Simulation summary

| formula | system | theory | remark | lowest-formation-energy charge state with the Fermi level at the valence band edge of amorphous InGaZnO4 [e] | charge state of lowest formation energy at the conduction band minimum of amorphous InGaZnO4 [e] |
|---|---|---|---|---|---|
| C on O's site with added H near the interface of amorphous Al2O3 on amorphous InGaZnO4 | 1.2 Å into the amorphous InGaZnO4 from interface 1 | r²SCAN | one site in one model; shallow levels aren't counted; the passivant doesn't stay bonded at the defect; includes a wider rearrangement of the stack; its depth differs with its charge | 7 | 5 |